Relaxed structures from a DFT study of interstitial F at the P core of the 30° Shockley partial in AlP (F-43m)

They can include metastable forms and reference structures, such as a clean host or a free molecule. Learned potentials proposed many of the starting structures, and made any amorphous part.

The defect in the dipole's cell (Al288FP288, charge -3), relaxed in r2SCAN:
577
Lattice="20.7067 -18.9869 0.9243 19.6401 18.9869 -0.847 0 0 15.4947" pbc="T T T"
P 12.065 9.067 -0.386
Al 14.317 9.851 -0.259
Al 27.749 9.88 -0.285
P 16.595 5.91 -0.222
P 23.322 5.916 -0.172
Al 18.833 6.697 -0.179
Al 25.551 6.706 -0.218
P 18.819 9.07 -0.184
P 25.524 9.071 -0.213
Al 21.058 9.864 -0.17
P 14.348 12.231 -0.226
P 21.069 12.235 -0.127
Al 16.599 13.021 -0.143
Al 23.307 13.037 -0.147
P 23.339 15.405 -0.063
P 16.661 15.394 -0.049
Al 18.914 16.202 -0.015
Al 12.556 -2.791 0.222
Al 25.949 -2.757 0.204
Al 30.545 -5.869 0.445
P 30.565 -3.471 0.354
Al 10.377 -6.079 0.474
P 10.412 -3.767 0.469
P 8.111 -6.759 0.603
Al 5.921 -2.729 0.744
Al 32.837 -2.726 0.796
P 6.035 -0.376 1.045
Al 3.859 0.403 0.992
P 39.782 -0.41 1.068
Al 37.575 0.391 1.111
P 33.006 -0.37 1.189
P 4.079 2.783 1.166
Al 6.362 3.538 1.219
P 6.414 5.927 1.307
Al 33.313 3.615 1.43
Al 8.678 6.692 1.441
P 9.308 -0.62 1.461
P 11.017 2.7 1.541
P 33.353 5.976 1.479
Al 10.945 9.892 1.529
P 31.085 2.922 1.578
P 13.212 5.91 1.614
Al 28.886 6.771 1.612
P 28.873 9.126 1.639
Al 13.247 3.526 1.669
P 26.674 5.931 1.714
Al 15.457 6.693 1.703
P 15.452 9.072 1.69
Al 24.412 9.871 1.732
P 29.008 -0.416 1.846
Al 11.412 0.334 1.763
P 17.788 2.756 1.796
P 24.51 2.761 1.82
Al 20.02 3.542 1.818
Al 26.731 3.558 1.761
P 19.965 5.914 1.766
Al 22.198 6.705 1.765
P 22.178 9.075 1.763
Al 17.697 9.86 1.752
P 17.72 12.235 1.794
P 24.415 12.236 1.772
Al 19.964 13.031 1.82
Al 17.912 0.386 1.94
Al 24.645 0.391 1.927
P 20.019 15.403 1.91
Al 22.265 16.216 1.9
P 15.692 -0.399 1.961
P 22.425 -0.404 1.955
P 18.082 -16.219 2.139
Al 20.317 -15.418 2.104
P 20.333 -3.559 2.091
Al 15.838 -2.764 2.109
Al 22.563 -2.771 2.093
P 20.389 -13.043 2.172
Al 22.633 -12.253 2.177
Al 15.941 -12.238 2.235
P 22.656 -9.877 2.196
Al 18.177 -9.085 2.207
Al 24.902 -9.092 2.234
P 18.158 -6.718 2.186
P 24.895 -6.717 2.203
Al 20.388 -5.928 2.163
P 13.628 -3.564 2.199
P 27.099 -3.555 2.179
Al 29.339 -2.731 2.221
Al 31.066 0.646 2.175
P 15.947 -9.873 2.261
P 29.407 -9.9 2.346
Al 13.676 -5.927 2.264
Al 27.141 -5.926 2.268
Al 9.264 -2.871 2.315
Al 11.474 -9.094 2.403
P 11.46 -6.74 2.446
P 31.673 -6.698 2.412
Al 7.006 -5.95 2.554
Al 33.934 -5.943 2.625
P 7.028 -3.597 2.617
P 33.988 -3.568 2.717
Al 36.259 -2.787 2.82
P 2.745 -0.398 2.913
Al 7.633 0.398 2.925
P 36.462 -0.419 3.028
Al 0.543 0.402 2.95
Al 34.244 0.359 3.118
P 7.542 2.782 3.135
P 34.389 2.751 3.33
Al 9.818 3.528 3.406
P 9.817 5.916 3.4
Al 32.237 6.766 3.432
Al 30.031 3.688 3.549
P 29.993 6.038 3.544
Al 12.069 6.693 3.532
P 12.074 9.087 3.491
Al 14.323 9.866 3.617
Al 27.759 9.912 3.589
P 14.349 12.247 3.65
P 14.399 2.756 3.651
P 27.854 2.764 3.688
Al 16.639 3.535 3.717
Al 23.381 3.551 3.748
P 16.593 5.912 3.657
P 23.326 5.923 3.701
Al 18.833 6.699 3.698
Al 25.555 6.725 3.654
P 18.824 9.074 3.691
P 25.533 9.093 3.66
Al 21.064 9.87 3.705
P 21.085 12.243 3.746
Al 16.601 13.028 3.734
Al 23.325 13.048 3.728
Al 27.966 0.376 3.816
P 21.157 2.758 3.766
P 16.659 15.401 3.832
P 23.389 15.419 3.806
P 12.296 -0.4 3.854
P 19.065 -0.402 3.88
P 25.745 -0.403 3.891
Al 14.521 0.39 3.883
Al 21.282 0.388 3.873
Al 18.915 16.205 3.859
P 21.428 -16.208 4.03
Al 23.686 -15.419 4.036
P 16.971 -3.56 4.046
P 23.705 -3.561 4.05
Al 19.19 -2.769 4.013
Al 16.972 -15.428 4.09
P 23.752 -13.04 4.111
Al 19.275 -12.255 4.117
P 19.295 -9.882 4.138
Al 21.532 -9.09 4.131
P 21.519 -6.719 4.106
Al 17.026 -5.925 4.12
Al 23.758 -5.931 4.127
Al 12.484 -2.751 4.126
Al 25.942 -2.764 4.085
F 9.211 0.339 4.093
P 17.042 -13.051 4.156
Al 26.01 -12.261 4.165
P 26.036 -9.876 4.179
Al 14.825 -9.079 4.205
P 14.802 -6.719 4.19
P 28.302 -6.697 4.226
P 30.577 -3.461 4.224
P 12.597 -9.864 4.318
Al 28.29 -9.09 4.27
Al 30.55 -5.865 4.318
Al 10.317 -5.863 4.367
P 10.256 -3.473 4.386
P 8.109 -6.715 4.482
Al 6 -2.748 4.608
Al 32.87 -2.754 4.659
P 6.211 -0.384 4.731
Al 3.982 0.396 4.804
Al 31.125 0.646 4.767
P 39.764 -0.406 4.946
Al 37.547 0.391 4.999
P 4.117 2.776 5.03
P 33.187 -0.432 5.083
Al 6.397 3.535 5.09
P 6.428 5.925 5.177
Al 33.335 3.621 5.289
P 33.361 5.98 5.341
Al 8.688 6.687 5.331
Al 10.604 0.392 5.358
P 10.94 2.755 5.386
Al 10.946 9.894 5.407
P 31.126 2.902 5.461
P 13.196 5.883 5.495
Al 28.881 6.788 5.494
P 28.87 9.143 5.515
Al 13.212 3.482 5.563
Al 26.722 3.566 5.611
P 19.967 5.915 5.641
P 26.672 5.939 5.583
Al 15.441 6.681 5.581
Al 22.201 6.708 5.638
P 15.449 9.064 5.563
P 22.182 9.078 5.638
Al 17.694 9.856 5.625
Al 24.416 9.879 5.609
P 17.79 2.755 5.671
P 24.503 2.764 5.688
Al 20.021 3.542 5.693
P 17.724 12.232 5.665
P 24.421 12.245 5.654
Al 19.969 13.033 5.691
P 15.703 -0.403 5.812
P 22.405 -0.406 5.825
P 29.181 -0.355 5.75
Al 17.915 0.384 5.796
Al 24.617 0.393 5.805
P 20.035 15.406 5.775
Al 22.286 16.22 5.762
P 18.077 -16.22 6.011
Al 20.318 -15.421 5.975
P 20.39 -13.045 6.045
Al 22.635 -12.252 6.048
Al 20.385 -5.928 6.034
P 20.327 -3.56 5.96
P 27.123 -3.535 6.05
Al 15.821 -2.766 5.968
Al 22.556 -2.772 5.965
Al 15.946 -12.234 6.104
P 15.949 -9.87 6.128
P 22.66 -9.876 6.069
Al 18.178 -9.083 6.077
Al 24.907 -9.088 6.107
P 18.156 -6.716 6.055
P 24.904 -6.71 6.076
Al 13.672 -5.919 6.128
Al 27.152 -5.913 6.141
P 13.613 -3.567 6.057
Al 29.369 -2.697 6.095
P 29.41 -9.902 6.229
Al 11.462 -9.055 6.253
P 11.439 -6.69 6.277
P 31.672 -6.697 6.288
Al 7.011 -5.926 6.447
Al 33.932 -5.941 6.508
P 7.035 -3.574 6.536
Al 9.244 -2.694 6.484
P 33.978 -3.566 6.613
Al 36.248 -2.78 6.7
P 2.813 -0.391 6.734
Al 7.226 0.349 6.793
Al 0.59 0.397 6.79
P 36.425 -0.409 6.929
Al 34.208 0.411 7.046
P 7.478 2.742 7.046
P 9.351 -0.451 7.112
P 34.393 2.783 7.21
Al 9.777 3.446 7.308
P 9.8 5.862 7.295
Al 32.234 6.761 7.29
Al 30.007 3.641 7.397
P 29.998 6.002 7.404
Al 12.048 6.669 7.409
P 12.066 9.07 7.366
P 14.399 2.715 7.524
P 16.589 5.904 7.53
Al 25.554 6.717 7.529
P 25.53 9.085 7.535
Al 14.317 9.852 7.49
Al 27.753 9.909 7.467
P 14.351 12.233 7.521
Al 27.985 0.419 7.634
P 21.16 2.757 7.64
P 27.823 2.784 7.551
Al 16.623 3.525 7.588
Al 23.386 3.551 7.624
P 23.325 5.921 7.575
Al 18.828 6.695 7.571
P 18.819 9.069 7.565
Al 21.059 9.866 7.578
P 21.075 12.237 7.622
Al 16.602 13.022 7.602
Al 23.313 13.041 7.605
P 12.382 -0.448 7.65
P 19.065 -0.403 7.747
P 25.767 -0.395 7.736
Al 21.28 0.386 7.747
P 16.668 15.396 7.695
P 23.354 15.409 7.692
Al 18.922 16.203 7.723
Al 14.545 0.326 7.761
P 21.438 -16.212 7.895
Al 23.695 -15.424 7.897
P 16.965 -3.562 7.909
P 23.71 -3.558 7.918
Al 19.184 -2.77 7.881
Al 16.981 -15.421 7.966
P 17.045 -13.046 8.027
P 23.756 -13.044 7.979
Al 19.278 -12.252 7.988
Al 26.013 -12.265 8.034
P 19.297 -9.879 8.009
Al 21.534 -9.089 8.002
P 21.521 -6.717 7.976
Al 17.022 -5.926 7.987
Al 23.76 -5.929 7.998
Al 25.949 -2.758 7.95
Al 12.528 -2.733 8.023
P 26.036 -9.88 8.052
Al 14.822 -9.084 8.071
Al 28.289 -9.092 8.147
P 14.799 -6.725 8.053
P 28.299 -6.7 8.102
P 30.566 -3.472 8.103
P 12.588 -9.864 8.164
Al 30.546 -5.869 8.195
Al 10.35 -5.935 8.271
P 10.342 -3.603 8.349
P 8.115 -6.726 8.362
Al 5.952 -2.757 8.502
Al 32.838 -2.726 8.543
P 6.055 -0.395 8.71
Al 3.873 0.406 8.732
P 39.801 -0.408 8.791
Al 37.588 0.391 8.848
P 33.006 -0.37 8.935
P 4.08 2.782 8.919
Al 6.359 3.543 8.974
P 6.414 5.929 9.06
Al 33.313 3.613 9.169
P 33.353 5.974 9.208
Al 8.682 6.676 9.208
P 10.957 2.642 9.267
P 31.085 2.92 9.321
Al 10.943 9.887 9.281
Al 13.2 3.464 9.417
P 13.192 5.867 9.365
Al 28.885 6.768 9.356
P 15.443 9.056 9.437
P 28.873 9.122 9.381
Al 11.05 0.216 9.483
P 17.792 2.754 9.541
Al 26.731 3.557 9.506
P 19.965 5.915 9.513
P 26.674 5.93 9.458
Al 15.435 6.672 9.451
Al 22.199 6.706 9.512
P 22.178 9.076 9.511
Al 17.687 9.851 9.498
Al 24.413 9.874 9.481
P 17.713 12.227 9.541
P 24.417 12.24 9.528
P 29.006 -0.417 9.592
P 24.511 2.76 9.565
Al 20.02 3.543 9.564
Al 19.956 13.027 9.566
Al 22.253 16.211 9.644
P 15.757 -0.416 9.693
P 22.427 -0.405 9.691
Al 17.947 0.384 9.678
Al 24.646 0.391 9.669
P 20.009 15.399 9.655
Al 20.325 -15.42 9.844
P 20.332 -3.56 9.827
Al 22.561 -2.771 9.834
P 18.088 -16.219 9.883
P 20.392 -13.045 9.916
Al 22.636 -12.256 9.918
P 22.657 -9.879 9.941
Al 18.176 -9.085 9.947
P 18.157 -6.719 9.922
P 24.894 -6.719 9.95
Al 20.387 -5.928 9.904
P 13.652 -3.602 9.939
P 27.098 -3.555 9.926
Al 15.847 -2.776 9.852
Al 31.064 0.645 9.92
Al 15.941 -12.24 9.976
P 15.947 -9.876 9.996
Al 24.903 -9.095 9.98
Al 13.689 -5.947 10.008
Al 27.14 -5.927 10.016
Al 29.338 -2.732 9.968
P 29.408 -9.911 10.105
Al 11.476 -9.107 10.129
P 11.473 -6.762 10.165
P 31.672 -6.702 10.162
Al 7.01 -5.938 10.318
Al 9.254 -2.739 10.337
Al 33.933 -5.945 10.372
P 7.031 -3.585 10.408
P 33.988 -3.569 10.463
Al 36.26 -2.787 10.563
P 2.732 -0.4 10.645
Al 0.532 0.4 10.686
Al 7.24 0.365 10.663
P 36.467 -0.418 10.766
Al 34.247 0.361 10.86
P 7.477 2.747 10.915
P 9.355 -0.484 10.981
P 34.388 2.754 11.073
Al 9.789 3.414 11.156
P 9.804 5.836 11.165
Al 32.242 6.743 11.167
P 12.064 9.062 11.238
Al 30.031 3.681 11.294
P 29.993 6.028 11.286
Al 12.047 6.659 11.276
Al 27.756 9.887 11.336
P 14.401 2.719 11.39
P 27.853 2.76 11.434
P 16.588 5.901 11.401
P 23.325 5.919 11.447
Al 18.827 6.692 11.443
Al 25.553 6.715 11.399
P 18.816 9.066 11.437
P 25.528 9.08 11.407
Al 14.312 9.851 11.363
P 14.341 12.235 11.397
P 21.161 2.756 11.51
Al 16.63 3.524 11.457
Al 23.384 3.549 11.494
Al 21.055 9.861 11.451
P 21.068 12.232 11.494
Al 16.593 13.022 11.479
Al 23.305 13.033 11.475
P 12.421 -0.455 11.553
P 19.097 -0.405 11.622
P 25.741 -0.403 11.637
Al 14.599 0.342 11.609
Al 21.303 0.387 11.618
Al 27.963 0.373 11.562
P 16.649 15.396 11.577
P 23.341 15.402 11.563
Al 18.902 16.203 11.604
P 21.42 -16.21 11.778
Al 16.972 -15.428 11.833
Al 23.674 -15.416 11.784
P 16.993 -3.572 11.787
P 23.701 -3.561 11.795
Al 19.205 -2.772 11.757
Al 25.939 -2.764 11.831
P 17.039 -13.05 11.9
P 23.747 -13.038 11.858
Al 19.274 -12.255 11.86
Al 26.005 -12.262 11.915
P 19.291 -9.88 11.883
P 26.034 -9.877 11.929
Al 14.832 -9.098 11.948
Al 21.529 -9.09 11.875
P 14.82 -6.742 11.932
P 21.515 -6.718 11.85
Al 17.037 -5.934 11.864
Al 23.755 -5.932 11.872
Al 12.544 -2.78 11.872
P 12.607 -9.894 12.04
Al 28.289 -9.094 12.021
P 28.3 -6.699 11.975
P 30.576 -3.462 11.971
Al 10.361 -5.997 12.128
Al 30.548 -5.866 12.066
P 8.113 -6.747 12.232
P 10.361 -3.662 12.186
Al 5.938 -2.773 12.363
Al 32.87 -2.754 12.405
Al 31.125 0.644 12.512
P 6.031 -0.402 12.558
Al 3.849 0.406 12.599
P 39.754 -0.407 12.687
Al 37.539 0.391 12.742
P 33.191 -0.431 12.828
P 4.079 2.781 12.793
Al 6.363 3.538 12.848
P 6.414 5.924 12.935
Al 33.335 3.618 13.037
P 10.952 2.628 13.149
P 33.36 5.977 13.091
Al 8.684 6.664 13.074
P 31.126 2.9 13.209
P 13.189 5.861 13.236
Al 28.88 6.767 13.24
Al 10.941 9.886 13.15
Al 13.208 3.458 13.29
P 26.669 5.928 13.33
Al 15.435 6.669 13.322
P 15.441 9.053 13.309
P 28.873 9.116 13.26
Al 11.06 0.223 13.373
P 17.8 2.755 13.412
P 24.502 2.759 13.436
Al 20.027 3.542 13.437
Al 26.721 3.557 13.359
P 19.966 5.912 13.385
Al 22.199 6.7 13.384
P 22.172 9.068 13.384
Al 17.687 9.849 13.371
Al 24.406 9.857 13.354
P 17.713 12.224 13.412
P 24.398 12.218 13.399
Al 19.956 13.025 13.439
P 15.786 -0.418 13.546
P 29.181 -0.355 13.497
Al 17.974 0.387 13.544
P 20.007 15.398 13.525
Al 22.248 16.214 13.516
P 22.406 -0.407 13.58
Al 24.618 0.39 13.556
Al 20.308 -15.418 13.722
P 20.33 -3.561 13.712
Al 15.87 -2.781 13.718
Al 22.558 -2.773 13.715
P 18.07 -16.219 13.759
P 20.384 -13.042 13.791
Al 22.628 -12.249 13.795
P 22.655 -9.873 13.815
Al 18.177 -9.085 13.827
P 18.157 -6.718 13.808
P 24.901 -6.708 13.823
Al 20.386 -5.929 13.784
P 13.673 -3.607 13.796
P 27.121 -3.534 13.796
Al 29.367 -2.697 13.841
Al 15.945 -12.237 13.854
P 15.948 -9.873 13.882
Al 24.902 -9.086 13.854
Al 13.7 -5.96 13.875
Al 27.148 -5.911 13.887
P 29.408 -9.919 13.976
Al 11.487 -9.146 13.997
P 11.496 -6.811 14.016
P 31.669 -6.703 14.034
Al 9.216 -2.943 14.141
Al 6.987 -5.979 14.185
Al 33.928 -5.945 14.254
P 6.973 -3.632 14.279
P 33.975 -3.569 14.36
Al 36.244 -2.781 14.449
P 2.737 -0.399 14.523
Al 0.538 0.401 14.556
Al 7.058 0.368 14.565
P 9.171 -0.633 14.708
P 36.424 -0.409 14.678
Al 34.207 0.412 14.794
P 7.487 2.727 14.79
P 34.39 2.785 14.962
Al 9.804 3.42 15.042
P 9.806 5.838 15.038
Al 30.007 3.637 15.146
Al 12.05 6.668 15.146
Al 32.238 6.747 15.052
P 29.999 5.996 15.156
P 12.471 -0.452 15.334
P 14.415 2.737 15.262
P 27.822 2.782 15.3
Al 16.644 3.535 15.327
Al 14.636 0.364 15.441
Al 27.985 0.418 15.383
P 21.159 2.755 15.389
Al 23.385 3.546 15.372
P 19.068 -0.402 15.518
P 25.767 -0.395 15.488
Al 21.284 0.386 15.507
P 21.418 -16.208 15.648
Al 19.195 -2.77 15.639
Al 16.977 -15.42 15.716
Al 23.672 -15.414 15.657
P 23.745 -13.036 15.73
Al 19.275 -12.252 15.738
P 21.52 -6.716 15.727
Al 17.029 -5.928 15.746
Al 23.759 -5.928 15.747
P 16.977 -3.562 15.677
P 23.709 -3.557 15.669
P 17.042 -13.045 15.779
Al 26.003 -12.259 15.786
P 19.295 -9.879 15.76
P 26.032 -9.875 15.8
Al 14.823 -9.089 15.83
Al 21.532 -9.088 15.752
P 14.806 -6.727 15.821
P 28.297 -6.698 15.845
P 12.595 -9.881 15.94
Al 28.285 -9.089 15.886
